DFT results

[RPBE ΔSCF on r2SCAN+rVV10 geometries] Ir(111), with a quarter layer of O in fcc hollows (2×2), O atom (bonded to O, and to 2 Ir of the surface) of intact adsorbed O3, coverage 0.98 per nm² (remark: at best metastable, as a reacted form is lower): binding energy Eb of the oxygen 1s level with respect to the Fermi energy after calibration to one experimental line = 531.73 eV
[DFT-r2SCAN] underdense amorphous InGaZnO₄ of density 5.53 g/cm³, O atom (bonded to 2 Ga and 1 Zn; 2.58 Å from the defect) at interstitial H (charge -1; as H on metal; nearest metals Zn at 1.7 Å, Zn at 1.9 Å, Zn at 2.1 Å, Ga at 2.7 Å and Zn at 2.7 Å) (remark: such values missed their lab check; a learned potential made the glass; usually not the lowest form at this charge): C_Q(¹⁷O) = 5.79 MHz, EFG tensor asymmetry = 0.48
[LAK on r2SCAN geometries] amorphous 4:2:3 indium-gallium-zinc oxide, In atom (bonded to 5 O; 3.98 Å from the defect) at interstitial H (charge +1; as a hydroxyl; nearest metals Ga at 2.3 Å, Zn at 2.4 Å, Ga at 2.8 Å, In at 3.1 Å and Zn at 3.2 Å) (remark: such values missed their lab check, which had only other elements; a learned potential made the glass): ¹¹⁵In NMR quadrupolar coupling parameter C_Q = 158 MHz
[r2SCAN on r2SCAN+rVV10 geometries] (0001)-oriented crystalline SiO₂ (α-quartz) with 9.7 geminal surface hydroxyls per nm², surface O atom (bonded to Si, and to Si of the adsorbate; accepting an H bond from O; 0.1 Å above the adsorbate-free surface's top heavy atom) beside the adsorbed product of the step O-H* + SiMe3(NMe2) → O-SiMe3* + HNMe2, 0.70 nm⁻² coverage (remark: the product may have lower forms): O Bader charge (ground state) = -1.62 e, Bader charge on O in the core-hole state, including the charge of the hole = -0.92 e
[DFT-HSE06] wurtzite GaN (space group P6₃mc, #186), defect pair of a N interstitial and a N interstitial, charge +1, spin 1/2, about C1 symmetry, nucleus: N with 2 N at 1.34 to 1.40 Å and 1 Ga at 1.87 Å, part of the defect and with the most spin, mean of 2 alike: ¹⁴N principal hyperfine coupling constant (smallest in magnitude) = 1.15 MHz, ¹⁴N principal hyperfine coupling constant (middle by magnitude) = 1.77 MHz, A(¹⁴N) principal value (largest in magnitude) = 70.8 MHz, core-polarization correction to the ¹⁴N Fermi-contact hyperfine coupling = -22.6 MHz
[r2SCAN with HSE06 band edges] 4H-SiC (space group P63mc), Mg on Si's site, on the 2a site with 4 C neighbours at a mean 1.88 Å, with the pure elements as reservoirs (remark: a lower state may be missing; not checked against measurements): ΔHf (EF = E_VBM + Eg/2) = 3.66 eV, defect charge state q (EF at midgap) = -2 e
[ωB97M-V/SMD//B3LYP-D4] first transition state in the aqueous cleavage of the Si-N bond of Si(OH)3-NHSiH3 (a cluster model of silicon nitride) by acid hydrolysis with H3O⁺, 3 further explicit waters, etchant at 1 mol/L, associative path; at this point: Si-O forms: bond order (Wiberg) of the Si–N linkage to the departing fragment = 0.51, intrinsic atomic orbital (IAO) charge on the Si center = 1.88 e, IAO atomic charge on the departing N atom = -0.94 e, Wiberg bond index of the forming Si–O bond = 0.21
[r2SCAN+rVV10] atomic Cl adsorbed on GaAs(100)-(2×2), ending in As dimers with one H each, adsorbate density 0.78 nm^-2 (remark: a bond of the surface opens): minimum Cl-Ga distance between adsorbate Cl and surface Ga = 2.43 Å